{"compound": "Ga5Rh4Ru", "space_group": "P4/mmm", "method": "SevenNet-0 (machine-learned potential)", "formation energy from the elements [eV per atom]": -0.6}
{"compound": "YLu2TaO7", "space_group": "Cmcm", "method": "hybrid DFT (HSE06)", "formation energy from the elements [eV per atom]": -3.5}
{"compound": "GaAl4N2P3", "space_group": "I-4m2", "method": "hybrid DFT (HSE06)", "formation energy from the elements [eV per atom]": -0.7}
{"compound": "AgPtIn2", "space_group": "P4/mmm", "method": "hybrid DFT (HSE06)", "remark": "doubtful: it includes the strain energy of another functional's geometry", "formation energy from the elements [eV per atom]": -0.3}
{"compound": "NbZr4Zn3", "space_group": "P4/mmm", "method": "hybrid DFT (HSE06)", "remark": "doubtful: it includes the strain energy of another functional's geometry", "formation energy from the elements [eV per atom]": -0.2}
{"compound": "Sr3CaO4", "space_group": "Pm-3m", "method": "MACE-MPA-0 (machine-learned potential)", "formation energy from the elements [eV per atom]": -2.9}
{"compound": "Pb6S3Se2Te", "space_group": "C2/m", "method": "TM", "remark": "doubtful: it includes the strain energy of another functional's geometry", "formation energy from the elements [eV per atom]": -0.5}
{"compound": "IrGe2", "space_group": "Fm-3m", "method": "LAK", "formation energy from the elements [eV per atom]": -0.2}
{"compound": "GaAlIn2Se4", "space_group": "I-42m", "method": "PET-MAD-S 1.6 (machine-learned potential)", "formation energy from the elements [eV per atom]": -0.7}
{"compound": "Al3Mo4", "space_group": "I4/mmm", "method": "hybrid DFT (HSE06)", "remark": "doubtful: it includes the strain energy of another functional's geometry", "formation energy from the elements [eV per atom]": -0.2}
{"compound": "In3Al3SbAs5", "space_group": "Cm", "method": "DFT (r2SCAN)", "formation energy from the elements [eV per atom]": -0.2}
{"compound": "Tl4SbAsBi2", "space_group": "I-4", "method": "r2SCAN+SOC", "formation energy from the elements [eV per atom]": 0.1}
{"compound": "HfRbCsCl4Br2", "space_group": "I-4m2", "method": "hybrid DFT (HSE06)", "formation energy from the elements [eV per atom]": -2.1}
{"compound": "ScGa2", "space_group": "P6/mmm", "method": "DFT (r2SCAN)", "formation energy from the elements [eV per atom]": -0.6}
{"compound": "InCuAg2", "space_group": "P4/mmm", "method": "SCAN", "formation energy from the elements [eV per atom]": 0.0}
{"compound": "GaAl3Ta4Zr4", "space_group": "Amm2", "method": "DFT (PBEsol)", "formation energy from the elements [eV per atom]": -0.3}
{"compound": "Rb4PI", "space_group": "R-3m", "method": "DFT (PBEsol)", "formation energy from the elements [eV per atom]": -0.7}
{"compound": "PtIrScAl", "space_group": "F-43m", "method": "DFT (r2SCAN)", "formation energy from the elements [eV per atom]": -1.1}
{"compound": "CaBaOS", "space_group": "P63mc", "method": "r2SCAN+D3(BJ)-ATM", "formation energy from the elements [eV per atom]": -2.7}
{"compound": "Ti2Ru", "space_group": "I4/mmm", "method": "r2SCAN+rVV10", "formation energy from the elements [eV per atom]": -0.6}
{"compound": "GdLi3As2", "space_group": "P-3m1", "method": "DFT (r2SCAN)", "formation energy from the elements [eV per atom]": -1.1}
{"compound": "SrBaTe2", "space_group": "P4/mmm", "method": "PBEsol+D3(BJ)", "remark": "doubtful: it includes the strain energy of another functional's geometry", "formation energy from the elements [eV per atom]": -1.7}
{"compound": "HgCu2Sr2O2Se2", "space_group": "I4/mmm", "method": "hybrid DFT (HSE06)", "formation energy from the elements [eV per atom]": -1.2}
{"compound": "Ag2Ti2C", "space_group": "R-3m", "method": "DFT-LDA", "formation energy from the elements [eV per atom]": -0.4}